- bare Ru(0001), band of the C-H stretch of CH3 bonded to C (the lower in wavenumber of 2 such; one mode per cell) at the reacting site after the step AlMe2(OiPr) → AlMe(OiPr)* + Me*, 1.0 nm² cell: rev-vdW-DF2 (remark: the product may have lower forms) average length of the bonds undergoing the stretching vibration 1.111 angstrom
- Si-site In near the a-SiO₂/a-InGaZnO₄ interface, site in the amorphous SiO₂ film, 0.3 Å off interface 2, CN = 4 (O): HSE06 (remark: one site in one model) spin-only total magnetic moment of the supercell, charge state -1 0.00 μB, nearest-neighbour distance of the In atom (In–O), q = -1 1.966 angstrom, intrinsic atomic orbital (IAO) partial charge of In in charge state -1 1.28 e
- single Bi adatom at a close-packed step of Ni(100): RPBE (remark: the same calculation in r2SCAN+rVV10 missed its lab check on barriers) Ea for hopping on the upper terrace 0.593 eV, migration barrier along the step bottom, by hopping 0.278 eV, interlayer hopping barrier Ea, upper step edge → lower terrace 0.932 eV, Ehrlich-Schwoebel (ES) barrier, hopping mechanism, as descent saddle minus terrace saddle 0.395 eV, exchange barrier for interlayer transport down the step, measured from the upper-edge site 0.909 eV, saddle-point energy for step descent by exchange relative to the terrace-diffusion saddle point 0.372 eV
- monoclinic ZrO2 (P21/c), Ga on Zr's site next to Ta on Zr's site, charge +1, spin 1/2, about C1 symmetry, nucleus: Zr with 7 O at 2.04 to 2.30 Å, 2.3 Å from the atom with the most spin: PBEsol on HSE06 geometries (remark: a lower, rearranged state exists; the isotropic part lacks core polarization) ⁹¹Zr anisotropic hyperfine coupling constant b (A∥ = a + 2b) 0.39 MHz
- non-crystalline Ga-Zn oxide of metal composition Ga:Zn = 1:2, O atom (neighbours Ga at 1.83 Å (which has 4 O), Zn at 1.90 Å (3 O), Zn at 2.01 Å (4 O); 2.82 Å from the defect) at an O vacancy (charge 0; the missing O was bonded to 1 Ga and 3 Zn; nearest metals Zn at 1.5 Å, Ga at 1.7 Å, Zn at 2.0 Å, Zn at 3.1 Å and Zn at 3.2 Å), broadening width 1 eV, energies corrected to reproduce the experimental peak in ZnO: r²SCAN with half a core hole (remark: such values missed their lab check; a learned potential made the glass) X-ray absorption peak energy Ep (O K edge, 5th of 5 peaks) 545.6 eV
- ordered AlSb₀.₅As₀.₅ (P4̄m2), point defect Sn_As, alloy with ordered site occupancies: HSE06 (remark: not checked against measurements) emission FWHM at 300 K for electron capture in charge state 0 0.28 eV
- ordered Hf₀.₅Zr₀.₅O₂ (Pc), (C_O–F_O) defect complex, polar orthorhombic phase, Hf and Zr in alternate (001) planes, charge 0, spin 1/2, on the O site with 1 Hf and 2 Zr at a mean 2.11 Å and the O site with 2 Hf and 2 Zr at a mean 2.19 Å, about C1 symmetry, nucleus: C with 2 Hf at 2.15 to 2.26 Å and 2 Zr at 2.20 to 2.22 Å, part of the defect and with the most spin: PBEsol on HSE06 geometries (remark: this charge is never the stable one) carbon-13 contact hyperfine coupling 32.5 MHz, axial component b of the carbon-13 hyperfine tensor (A∥ = a + 2b) 52.2 MHz, net spin within the atom's Voronoi cell 0.615 electrons
- wurtzite GaN, (Ge_Ga–Mn_Ga) defect complex, charge 0, spin 5/2, about C1 symmetry, nucleus: Mn with 4 N at 2.06 to 2.11 Å, part of the defect and with the most spin: PBEsol on HSE06 geometries (remark: not checked against measurements) e²Qq/h (⁵⁵Mn) 15.9 MHz
- one Cl₂ molecule on freestanding h-BN monolayer with a 13-atom hole formed by removing the three rings about one B, its 9 dangling-bond rim atoms each capped by one H: HSE06-D3(BJ) on r²SCAN+rVV10 geometries (remark: r2SCAN+rVV10 missed its lab check on the few such cases measured) Ead at the equilibrium physisorption distance (negative means bound) -0.330 eV
- α-cristobalite SiO₂(101) with a single-silanol density of 4.9 nm⁻², band of the O-H stretch of hydrogen-bonded OH bonded to Si (one mode per cell) at the reacting site before the step O-Hf(OMe)3* + H2S → O-Hf(OMe)2(SH)* + MeOH (earlier: Hf(OMe)4 monomer binds at O-H and loses OMe as MeOH), 1.6 nm² supercell: rev-vdW-DF2 average length of the bonds undergoing the stretching vibration 0.992 angstrom
- amorphous In-Zn oxide (In:Zn = 1:3), O atom (bonded to 4 Zn at 1.97 to 2.08 Å), defect-free, quenched sample 6: LAK on r²SCAN geometries (remark: such values missed their lab check; a learned potential made the glass) oxygen-17 quadrupolar coupling C_Q -2.33 MHz
- the reaction Rh(acac)(CO)2* → Rh(acac)(CO)* + CO* on Rh(211) precovered with 11.2 B per nm², 1.78 nm² cell, acac: acetylacetonate: RPBE//rev-vdW-DF2 (remark: the surface itself rearranges; it binds differently on the clean surface) ΔEa,app (covered − clean), with gas-phase reference states 0.59 eV
- the reaction C2H2* → 2 CH* on Al-terminated θ-CuAl2(001) precovered with 5.5 N per nm², 1.46 nm² cell: optB88-vdW//rev-vdW-DF2 (remark: the same calculation in rev-vdW-DF2 missed its lab check on clean surfaces' barriers; the barrier may be too high, as the path starts above the reactants' lowest state; the surface itself rearranges; the layer rearranges into a higher form than its reference, and a lower one may exist) ΔEa,app (covered − clean), with gas-phase reference states -0.21 eV
- AlSc (Pm3̄m), freestanding (110) thin film (t = 2.39 nm), conduction along [11̄0] at 300 K, 10 atomic planes thick: r²SCAN (remark: not checked against measurements) Sharvin conductance per unit width 11.5 G₀/nm, ballistic conductance per unit area 0.374 ×10¹⁵ S/m², ratio of ballistic conductance per cross-sectional area to that of the bulk 0.966, conductivity relative to bulk at the same constant relaxation time 0.787
- the gas-phase dissociation CoCp(NCMe) → Co(NCMe) + Cp, NCMe: acetonitrile: ωB97M-V//ωB97X-D3(BJ) (remark: not checked against measurements; a ground state's spin is unsure; spin-contaminated) D_0 3.77 eV
- non-crystalline Ga-Zn oxide of metal composition Ga:Zn = 2:1, Ga atom (with a share of the trapped electrons; neighbours O at 1.90, 1.92 and 1.94 Å; nearest metal Zn at 2.35 Å; 1.39 Å from the defect) at an O vacancy with one H 4.1 Å away (charge -1; as H on metal; the missing O was bonded to 2 Ga and 1 Zn; the metals nearest to the vacant site are Zn at 1.3 Å, Ga at 1.4 Å, Ga at 2.5 Å, Ga at 3.3 Å and Ga at 3.7 Å): r²SCAN ΔSCF (remark: not checked against measurements; a learned potential made the glass; metals trap two of the electrons; includes a lasting rearrangement of the glass; without the cell's charged background, about 0.2 eV higher per unit of positive charge) Ga 2p chemical shift in binding energy, referenced to the average of all Ga sites in the defect-free film -1.02 eV